HISS run on α-quartz SiO2 (P3221), Re on Si's site, net spin 4 μB at charge -1 and 3 μB at charge -2, in a metastable form at charge -1 (remark: such values missed their lab check) finished: relaxation energy in charge state -1, from the equilibrium geometry of charge state -2 = 3.46 eV, relaxation energy in charge state -2, from the equilibrium geometry of charge state -1 = 2.61 eV
DD-r2SCAN run on beta-Si3N4, Rh at an interstitial site (Rh(i)), μ_tot(q = +1) = 2 μB, μ_tot(q = 0) = 1 μB (remark: such values missed their lab check) finished: relaxation energy in charge state +1, from the equilibrium geometry of charge state 0 = 1.14 eV, Huang–Rhys factor in charge state +1, starting from the geometry of charge state 0 = 39, effective phonon energy ħΩ in charge state +1, along the +1/0 configuration coordinate = 25 meV, relaxation energy in charge state 0, from the equilibrium geometry of charge state +1 = 0.83 eV, Huang–Rhys factor in charge state 0, starting from the geometry of charge state +1 = 31, effective phonon energy ħΩ in charge state 0, along the +1/0 configuration coordinate = 21 meV
HSE run on diamond cubic Si (Fd-3m), Sn on Si's site next to a vacancy of Si, net spin 1 μB at charge -1 and 0 μB at charge -2 (remark: it has rearranged away from the named sites; such values missed their lab check) finished: relaxation energy in charge state -1, from the equilibrium geometry of charge state -2 = 0.05 eV, Huang–Rhys factor in charge state -1, starting from the geometry of charge state -2 = 2.0, effective phonon energy ħΩ in charge state -1, along the -1/-2 configuration coordinate = 25 meV, relaxation energy in charge state -2, from the equilibrium geometry of charge state -1 = 0.05 eV, Huang–Rhys factor in charge state -2, starting from the geometry of charge state -1 = 2.0, effective phonon energy ħΩ in charge state -2, along the -1/-2 configuration coordinate = 26 meV
DD-r2SCAN run on monoclinic HfO2, Ti at an interstitial site (Ti(i)), μ_tot(q = -1) = 1 μB, μ_tot(q = -2) = 0 μB (remark: such values missed their lab check) finished: relaxation energy in charge state -1, from the equilibrium geometry of charge state -2 = 0.74 eV, Huang–Rhys factor in charge state -1, starting from the geometry of charge state -2 = 22, effective phonon energy ħΩ in charge state -1, along the -1/-2 configuration coordinate = 24 meV, relaxation energy in charge state -2, from the equilibrium geometry of charge state -1 = 0.69 eV, Huang–Rhys factor in charge state -2, starting from the geometry of charge state -1 = 21, effective phonon energy ħΩ in charge state -2, along the -1/-2 configuration coordinate = 23 meV